Computed values

Within SCAN, BaB2PbO6 (R-3) is found to have a mean electron mass of 0.85 m_e.